[transition-state theory on ωB97M-V//r2SCAN+rVV10] amorphous HfO2 with 6.7 OH per 100 Å² of surface, reaction [C6H13S]* + HfCl4 → Cl* + [C6H13S]HfCl3 at a full inhibitor layer of hexanethiol (bound by HexSH + OH* → C6H13S* + H2O; 4.2 per nm²), 1.19 nm² surface unit cell, gas-phase pressure of 10 Pa (remark: not checked against measurements; from a constrained structure, not a true saddle; in the adsorbed product the ligand only bridges to the surface; one patch of a glass that a learned potential made; other bonds change too; the top may be a constrained point on the way into the layer; with estimated vibrations): log10 k_r (reverse reaction, k_r in s⁻¹) at 250 °C = 5.9
[transition-state theory on r2SCAN+rVV10] clean (110) surface of molybdenum, reaction Mo(NMe2)4 → C8H23MoN4* + H* (by C-H scission; Mo(NMe2)4 = tetrakis(dimethylamido)molybdenum) at a full inhibitor layer of acetic acid (bound by AcOH → C2H3O* + O* + ½ H2; 3.9 per nm²), 1.54 nm² surface unit cell, gas-phase pressure of 10 Pa (remark: not checked against measurements; a product has no bond to the surface, and might desorb; an unconfirmed saddle; with estimated vibrations): log10 k_r (reverse reaction, k_r in s⁻¹) at 250 °C = 6.2